DFT results

Q: What does r2SCAN+rVV10 give for Sr4BiNTe (space group I4mm, no. 107) (at 600 K)?
A: The median free path (heat carriers) is 9.2 nm, the median speed (heat carriers) is 1.9 km/s and the median lifetime (heat carriers) is 4.6 ps.

Q: What does r2SCAN+rVV10 give for Ga2Te5 (space group I4/m)?
A: The thermal pressure at 300 K (a) is 0.79 MPa/K, the thermal pressure at 300 K (b) is 0.79 MPa/K and the thermal pressure at 300 K (c) is 0.97 MPa/K.

Task: estimate the r2SCAN+rVV10 result for strontium hexafluoroaurate(V) (space group P-4m2, no. 115) (remark: has imaginary modes).
Answer: most imaginary phonon frequency -56 cm-1, highest phonon frequency 681 cm-1 and highest longitudinal phonon frequency at gamma 681 cm-1

Q: What does r²SCAN give for Y3TaO7 (space group P-1, no. 2) (at 300 K)?
A: The lattice thermal conductivity within one 100 nm grain (a) is 2.2 W/(m K), the lattice thermal conductivity within one 100 nm grain (b) is 2.2 W/(m K) and the lattice thermal conductivity within one 100 nm grain (c) is 2.5 W/(m K).